At the rVV10 level, B2 In1 Mn2 [No. 65] shows a density of states within about 0.4 eV of the Fermi energy of 0.711 states/eV per atom.
According to MGGAC, Au2 Bi1 Sb1 Sr2 [No. 115] has a density of states within about 0.4 eV of the Fermi energy of 0.065 states/eV per atom.
According to vdW-DF3-opt1, Zn3Ga [P-1] has a density of states within about 0.4 eV of the Fermi energy of 0.270 states/eV per atom.
At the r2SCAN meta-GGA level, Mg1 Ni2 Zr1 [No. 71] shows a density of states within about 0.4 eV of the Fermi energy of 0.717 states/eV per atom.
According to DFT (PBEsol), In2 Ta1 [No. 123] has a density of states within about 0.4 eV of the Fermi energy of 0.396 states/eV per atom and a maximum zone-centre phonon frequency ω_max of the modelled cell of 183.1 1/cm.
At the rVV10 level, ordered PdSe0.5S1.5 [No. 164] shows a density of states within about 0.4 eV of the Fermi energy of 0.375 states/eV per atom, an arithmetic mean of the Voigt and Reuss shear moduli of 29.09 GPa, a Young's modulus (Voigt–Reuss–Hill average) of 75.25 GPa, an elastic stiffness constant C11 of 149.2 GPa, an elastic stiffness constant C12 of 54.47 GPa and an elastic stiffness constant C13 of 38.88 GPa.
According to MS1, Ca3 Cu1 Mn1 O5 [No. 44] has a density of states within about 0.4 eV of the Fermi energy of 0.077 states/eV per atom, a DOS spin polarization near E_F of -87.21 % and a maximum spin magnetic moment on a single atom of 3.094 μ_B.
According to OFR2, Ti2CuHg [P4/mmm] (remark: doubtful: the cells may be in different spin or electronic states, so their differences needn't come from the stated change) has a density of states within about 0.4 eV of the Fermi energy of 1.148 states/eV per atom and an alloy formation enthalpy from the P4/mmm parent compounds TiHg and TiCu of 48.38 meV/atom.
At the DFT-LDA level, Pd3Cu2AuIn6 [R-3] shows a density of states within about 0.4 eV of the Fermi energy of 0.403 states/eV per atom and an alloy formation enthalpy from the P-3m1 parent compounds PdAuIn2 and PdCuIn2 of 9.114 meV/atom.
At the BLYP level, Rh2PdAuNi4Ge4 [I4mm] (+1.6% biaxial strain in the (001) plane, other dimensions held) shows a density of states within about 0.4 eV of the Fermi energy of 0.350 states/eV per atom.
At the DFT (PBEsol) level, Fe1 Ir1 Rh3 [No. 8] (remark: not the ground state) shows a density of states within about 0.4 eV of the Fermi energy of 1.182 states/eV per atom, a DOS spin polarization near E_F of 3.97 %, an arithmetic mean of the Voigt and Reuss shear moduli of 154.8 GPa, a Young's modulus (Voigt–Reuss–Hill average) of 390.7 GPa, a maximum zone-centre phonon frequency ω_max of the modelled cell of 233.5 1/cm and a maximum spin magnetic moment on a single atom of 2.649 μ_B.
At the r²SCAN-L level, Ta4Rh3Au5 [Cm] shows a density of states within about 0.4 eV of the Fermi energy of 0.714 states/eV per atom.
According to r2SCAN meta-GGA, C1 N2 Re9 [No. 189] has a density of states within about 0.4 eV of the Fermi energy of 0.423 states/eV per atom, a maximum zone-centre phonon frequency ω_max of the modelled cell of 657.3 1/cm and an alloy formation enthalpy from the P-6m2 parent compounds Re3N and Re3C of -4.760 meV/atom.
According to r²SCAN+D4, As1 B2 Ga2 N2 Sb1 [No. 8] has a density of states within about 0.4 eV of the Fermi energy of 0.069 states/eV per atom.
According to r2SCAN meta-GGA, Ag1 Au1 Hf8 Rh2 [No. 139] has a density of states within about 0.4 eV of the Fermi energy of 0.565 states/eV per atom.
At the r2SCAN meta-GGA level, Hf1 Sc3 [No. 71] shows a density of states within about 0.4 eV of the Fermi energy of 1.504 states/eV per atom and a maximum zone-centre phonon frequency ω_max of the modelled cell of 210.0 1/cm.
At the r2SCAN meta-GGA level, C1 Ga1 Sc2 Zr1 [No. 123] shows a density of states within about 0.4 eV of the Fermi energy of 0.378 states/eV per atom.
At the r²SCAN-L level, Sb2 Sr1 [No. 11] shows a density of states within about 0.4 eV of the Fermi energy of 0.189 states/eV per atom.
According to HSE06 hybrid DFT, B5 C1 Zr6 [No. 123] (on the lattice of Zr6CN5) has a density of states within about 0.4 eV of the Fermi energy of 0.380 states/eV per atom.
At the HSE06 hybrid DFT level, Mo1 N3 Ta2 [No. 155] shows a density of states within about 0.4 eV of the Fermi energy of 0.298 states/eV per atom, an arithmetic mean of the Voigt and Reuss shear moduli of 225.2 GPa, a Young's modulus (Voigt–Reuss–Hill average) of 563.4 GPa, a maximum zone-centre phonon frequency ω_max of the modelled cell of 597.9 1/cm, an alloy formation enthalpy from the P-6m2 parent compounds MoN and TaN of -5.735 meV/atom and a Poisson's ratio ν_H in the Hill approximation of 0.251.
According to DFT (PBEsol), Ga2 In1 Pd3 Rh3 Zn3 [No. 35] has a density of states within about 0.4 eV of the Fermi energy of 0.345 states/eV per atom.
At the revTPSS level, Mn1 Ni2 Sc1 [No. 123] shows a density of states within about 0.4 eV of the Fermi energy of 0.636 states/eV per atom, a DOS spin polarization near E_F of -52.22 % and a maximum spin magnetic moment on a single atom of 3.531 μ_B.
According to HSE06+D3(BJ), ordered NbSe1.5Te0.5 [No. 187] has a density of states within about 0.4 eV of the Fermi energy of 0.660 states/eV per atom, an arithmetic mean of the Voigt and Reuss shear moduli of 22.15 GPa, a Young's modulus (Voigt–Reuss–Hill average) of 58.95 GPa, an elastic stiffness constant C11 of 125.5 GPa, an elastic stiffness constant C12 of 76.41 GPa and an elastic stiffness constant C13 of 19.97 GPa.
According to r2SCAN meta-GGA, Al1 Ga4 Ni6 Tl1 [No. 139] has a density of states within about 0.4 eV of the Fermi energy of 0.419 states/eV per atom.
According to HSE06 hybrid DFT, Al4 Lu1 S8 Sc1 [No. 12] has a density of states within about 0.4 eV of the Fermi energy of 0.258 states/eV per atom.
According to r²SCAN+SOC, Mo2 Si8 V1 W1 [No. 123] has a density of states within about 0.4 eV of the Fermi energy of 0.222 states/eV per atom.
At the rMS-RPBEl level, PbGe3 [I-42d] shows a density of states within about 0.4 eV of the Fermi energy of 0.097 states/eV per atom.
According to HISS, TaMoC2 [P-6] (on the lattice of TaNbC2) has a density of states within about 0.4 eV of the Fermi energy of 0.276 states/eV per atom.
According to HSE06 hybrid DFT, Ru1 Ta3 [No. 123] has a density of states within about 0.4 eV of the Fermi energy of 0.363 states/eV per atom.
At the LAK level, Ga3 N1 Sb2 [No. 25] shows a density of states within about 0.4 eV of the Fermi energy of 0.143 states/eV per atom.
According to r2SCAN meta-GGA, La3YLu2Se3S3 [Cm] has a density of states within about 0.4 eV of the Fermi energy of 0.431 states/eV per atom, a maximum zone-centre phonon frequency ω_max of the modelled cell of 295.6 1/cm and an alloy formation enthalpy from the R3m parent compounds LaYSeS and LaLuSeS of 1.463 meV/atom.
According to DFT (PBEsol), Y2La4Pd3Pt3 [I4/mmm] (on the lattice of Ca2La4Pd3Pt3) has a density of states within about 0.4 eV of the Fermi energy of 0.773 states/eV per atom.